Calculated properties

formula; space group; theory; absorption of a small sphere in water (400 to 700 nm) [μm²/μm³]; absorption of a small sphere in water (700 to 1350 nm) [μm²/μm³]
Ga12Rh6La; No. 166; DFT-r2SCAN; 14; 5.6
PtPd2Ni; No. 123; DFT-r2SCAN; 14; 2.7
Ir3Zr; No. 194; DFT-r2SCAN; 9.2; 4.7
Mg3NiRh2Zn3; P-62m; DFT-r2SCAN; 17; 4.4
Rh12Sc4P; No. 229; DFT-r2SCAN; 13; 4.2
Co3MoTi4; No. 123; DFT-r2SCAN; 9.5; 4.8
Cu2SrBaSb2; No. 164; r2SCAN+rVV10; 14; 0.87
Rh4Sr2Ge3Sb; No. 115; DFT-r2SCAN; 25; 5.4
YSr4Se5; No. 87; r2SCAN+rVV10; 1.1; 18
Ca4GaP; P4/mmm; DFT-r2SCAN; 15; 6.1
MoTaSi; No. 189; DFT-r2SCAN; 8.0; 3.0
Sc6PdPt5; Cmmm; DFT-r2SCAN; 33; 5.3
LuIn2Sn; P4/mmm; DFT-r2SCAN; 12; 3.1
Pr3Cu4Sn4; Immm; DFT-r2SCAN; 12; 5.0
AuLa3N; No. 127; r2SCAN+rVV10; 29; 7.0
Au5Cu6Sb; No. 71; DFT-r2SCAN; 22; 2.5
NiZr2Ge2; No. 12; DFT-r2SCAN; 13; 5.0
Sc5PTe5; No. 12; r2SCAN+rVV10; 11; 6.9
W4Ta3; No. 139; DFT-r2SCAN; 12; 4.6
NiScAs; No. 62; DFT-r2SCAN; 13; 3.5
ScHf2Si2; P4/mbm; DFT-r2SCAN; 14; 5.3
AuAgSc2; No. 225; DFT-r2SCAN; 26; 11
Sb16S3; No. 166; r2SCAN+rVV10; 7.8; 2.5
CuPdMg2; No. 123; DFT-r2SCAN; 25; 1.7